First-principles data

tetragonal BaPbSr2Ti4O12 (#123); HSE (remark: doubtful: it includes the strain energy of another functional's geometry); mixing energy relative to BaSrTi2O6 and PbSrTi2O6 in the P4/mmm structure: 0.733 meV atom⁻¹